We ran HSEsol on Ge substituting for Al (next to 1 As and 3 P) in Al2PAs (space group R3m) (under -1.2% of biaxial strain in the (0001) plane ({111} on the underlying cubic axes), 1 in 14) (remark: doubtful) and found that its total magnetic moment per cell is 0.249 Bohr magnetons and its largest single-site spin moment (m_max) is 0.029 Bohr magnetons. We ran DFT-r2SCAN on a Pb_Ga center (site 1 of 2) in In2GaP3 (space group P3m1, trigonal) (substitution level 1/6) (remark: doubtful) and found that its total magnetic moment per cell is 0.307 Bohr magnetons and its largest single-site spin moment (m_max) is 0.029 Bohr magnetons. We ran DFT-r2SCAN on a Ge_Ga center (site 3 of 4) in ordered GaSe0.75S0.25 (space group P3m1, trigonal) ((0001)-oriented, in-plane biaxial strain of -2.4%, 1 of 16 sites doped) (remark: doubtful: the moment doesn't fit the electron count, so bands are partly filled on this k-mesh) and found that its total magnetic moment per cell is 0.562 Bohr magnetons and its largest single-site spin moment (m_max) is 0.094 Bohr magnetons. We ran PBE+D3(BJ) on a Cd_In center (site 2 of 3) in ordered In0.75Ga0.25Te (space group P3m1, trigonal) (substitution level 1/12) (remark: doubtful) and found that its total magnetic moment per cell is 0.489 Bohr magnetons and its largest single-site spin moment (m_max) is 0.019 Bohr magnetons. We ran DFT-PBE on a Cd_Al center in ordered Sc0.5Al0.5N (space group Cm, monoclinic) (+1.5% biaxial strain in the (10-10) plane (cubic {211}), 1 in 9 substituted) and found that its total magnetic moment per cell is 1 Bohr magnetons and its largest single-site spin moment (m_max) is 0.263 Bohr magnetons. When a neutral N_i center in YSc2Al3N6 (space group C2, monoclinic) (supercell of 36 atoms) is calculated with mBJ, the total magnetic moment per cell is 1 Bohr magnetons and the largest single-site spin moment (m_max) is 0.251 Bohr magnetons. When a neutral V_Ge center (site 1 of 2) in ordered Ge2.5Si0.5N4 (space group I-4, tetragonal) (supercell of 28 atoms) is calculated with DFT (LDA), the total magnetic moment per cell is 4 Bohr magnetons and the largest single-site spin moment (m_max) is 0.501 Bohr magnetons. When a Cl_Se center in a sheet of MoSSe (with 25% chlorine) is calculated with BLYP (remark: doubtful), the total magnetic moment per cell is 0.234 Bohr magnetons and the largest single-site spin moment (m_max) is 0.058 Bohr magnetons. When a neutral V_Zr center (4-fold site) in ordered Hf0.25Zr0.75O2 (space group P-42m, tetragonal) (supercell of 24 atoms) is calculated with DFT-PBE, the total magnetic moment per cell is 4 Bohr magnetons and the largest single-site spin moment (m_max) is 0.756 Bohr magnetons. We ran DFT (LDA) on a neutral N_i center in ordered Ge1.5Si1.5N4 (space group R3, rhombohedral) (supercell of 28 atoms) and found that its total magnetic moment per cell is 1 Bohr magnetons and its largest single-site spin moment (m_max) is 0.362 Bohr magnetons. We ran DFT-PBEsol on F substituting for O in TiO2 (space group Fd-3m) (25% F) (remark: doubtful) and found that its total magnetic moment per cell is 0.001 Bohr magnetons and its largest single-site spin moment (m_max) is 0.000 Bohr magnetons. We ran PBE+D3(BJ) on a Sb_Se center (site 2 of 3) in ordered In0.75Ga0.25Se0.75S0.25 (space group P3m1, trigonal) (with 8.33% antimony and -1.5% equibiaxial strain parallel to (0001) in the ordered crystal's frame) (remark: doubtful: the moment doesn't fit the electron count, so bands are partly filled on this k-mesh) and found that its total magnetic moment per cell is 0.556 Bohr magnetons and its largest single-site spin moment (m_max) is 0.064 Bohr magnetons. When a neutral Nb_i center in Ba3Sr2Ta2Nb2O15 (space group P3m1, trigonal) (supercell of 24 atoms) is calculated with DFT-PBEsol (remark: doubtful), the total magnetic moment per cell is 1.062 Bohr magnetons and the largest single-site spin moment (m_max) is 0.155 Bohr magnetons. We ran DFT (LDA) on Ge substituting for P (next to 1 Al and 3 Ga) in GaAlP2 (space group R3m) (under +4.5% of biaxial strain in the (0001) plane ({111} on the underlying cubic axes), 1 in 14) (remark: doubtful) and found that its total magnetic moment per cell is 0.000 Bohr magnetons and its largest single-site spin moment (m_max) is 0.000 Bohr magnetons. When a neutral Mg vacancy (site 1 of 2) in Mg5ZnO6 (space group P31m) (36-atom cell) is calculated with DFT-r2SCAN, the total magnetic moment per cell is 2 Bohr magnetons and the largest single-site spin moment (m_max) is 0.414 Bohr magnetons. We ran DFT-HSE06 on a neutral V_Al center in Ga2AlAs3 (space group P3m1, trigonal) (supercell of 54 atoms) (remark: doubtful) and found that its total magnetic moment per cell is 3 Bohr magnetons. We ran AM05 on a neutral V_Ge center (site 12 of 15) in ordered Si0.0625Ge0.9375 (space group P3m1, trigonal) (supercell of 48 atoms) (remark: doubtful: the moment doesn't fit the electron count, so bands are partly filled on this k-mesh) and found that its total magnetic moment per cell is 0.500 Bohr magnetons and its largest single-site spin moment (m_max) is 0.070 Bohr magnetons. When a neutral H interstitial in graphite (C) (space group P63/mmc) (36-atom cell) is calculated with DFT (LDA) (remark: doubtful: the moment doesn't fit the electron count, so bands are partly filled on this k-mesh), the total magnetic moment per cell is 0.601 Bohr magnetons and the largest single-site spin moment (m_max) is 0.109 Bohr magnetons. We ran BLYP on a neutral V_In center (site 4 of 5) in ordered InAs0.4Sb0.6 (space group Cm, monoclinic) (supercell of 30 atoms) (remark: doubtful: the moment doesn't fit the electron count, so bands are partly filled on this k-mesh) and found that its total magnetic moment per cell is 0.547 Bohr magnetons and its largest single-site spin moment (m_max) is 0.147 Bohr magnetons. We ran DFT-PBE on a neutral Bi_Te center (next to 3 Ge) in a sheet of GeBi2Te4 (supercell of 28 atoms at an in-plane biaxial strain of +1%) (remark: doubtful) and found that its total magnetic moment per cell is 0.000 Bohr magnetons and its largest single-site spin moment (m_max) is 0.000 Bohr magnetons. We ran DFT-PBEsol on a neutral V_As center (site 1 of 3) in NaH2As3O9 (space group P-1, triclinic) (supercell of 30 atoms) and found that its total magnetic moment per cell is 3 Bohr magnetons. When As substituting for S (site 1 of 2) in Mg4S2SeTe (space group Imma) (1 in 8) is calculated with DFT-PBEsol (remark: doubtful), the total magnetic moment per cell is 0.219 Bohr magnetons and the largest single-site spin moment (m_max) is 0.062 Bohr magnetons. When an As_S center (next to 3 W) in ordered W0.5Mo0.5STe (space group P3m1, trigonal) (with 25% arsenic) is calculated with DFT-PBE (remark: doubtful), the total magnetic moment per cell is 0.438 Bohr magnetons and the largest single-site spin moment (m_max) is 0.231 Bohr magnetons. When Bi substituting for Ge in zinc-blende SiGe (space group F-43m) (1 in 16) is calculated with DFT-PBEsol (remark: doubtful), the total magnetic moment per cell is 0.311 Bohr magnetons and the largest single-site spin moment (m_max) is 0.007 Bohr magnetons. When a neutral In vacancy in InGa2AlO6 (space group R3) (40-atom cell) is calculated with DFT-PBE, the total magnetic moment per cell is 2.999 Bohr magnetons and the largest single-site spin moment (m_max) is 0.423 Bohr magnetons. When a Nb_W center in sodium tungstate (space group Fd-3m, cubic) (substitution level 1/4) is calculated with DFT-r2SCAN, the total magnetic moment per cell is 1 Bohr magnetons and the largest single-site spin moment (m_max) is 0.212 Bohr magnetons. When B substituting for S in Bi3Te2S (space group P-3m1) (25% B) is calculated with PBE+D3(BJ) (remark: doubtful), the total magnetic moment per cell is 0.387 Bohr magnetons and the largest single-site spin moment (m_max) is 0.026 Bohr magnetons. We ran rVV10 on an Al_Ge center in Y2Ge2Te5 (space group P-3m1, trigonal) (substitution level 1/8) (remark: doubtful: the moment doesn't fit the electron count, so bands are partly filled on this k-mesh) and found that its total magnetic moment per cell is 0.555 Bohr magnetons and its largest single-site spin moment (m_max) is 0.111 Bohr magnetons. We ran PW91 on a Hf_Y center (site 1 of 2) in ordered YTa0.5Nb0.5O4 (space group C2, monoclinic) (substitution level 1/4) and found that its total magnetic moment per cell is 1 Bohr magnetons and its largest single-site spin moment (m_max) is 0.635 Bohr magnetons. We ran PBE+D3(BJ) on a neutral V_Se center (site 1 of 3) in ordered HfSe1.5Te0.5 (space group P21/m, monoclinic) (supercell of 24 atoms) (remark: doubtful: the moment doesn't fit the electron count, so bands are partly filled on this k-mesh) and found that its total magnetic moment per cell is 1.659 Bohr magnetons and its largest single-site spin moment (m_max) is 0.246 Bohr magnetons. We ran WC on an O_N center (site 2 of 4) in TiMoN2 (space group P3m1, trigonal) (with 25% oxygen) (remark: doubtful) and found that its total magnetic moment per cell is 0.001 Bohr magnetons. When a neutral V_Si center (site 8 of 9) in ordered Sn0.1Si0.9 (space group Cm, monoclinic) (supercell of 30 atoms) is calculated with DFT-PBEsol (remark: doubtful: the moment doesn't fit the electron count, so bands are partly filled on this k-mesh), the total magnetic moment per cell is 0.645 Bohr magnetons and the largest single-site spin moment (m_max) is 0.087 Bohr magnetons.